Computed values

Q: What does HSE06@PBE give for ordered InP0.8As0.2(100) surface (#44) (slab thickness = 6.4 Å)?
A: The EA is 4.32 eV.

Task: estimate the PBE result for the (0001) surface of hcp Ag (P63/mmc) (14.5 Å film).
Answer: theoretical electronic band gap 0.00 eV
Experimentally, bulk Ag (phase not stated) has a band gap of 0 eV (a metal, no gap).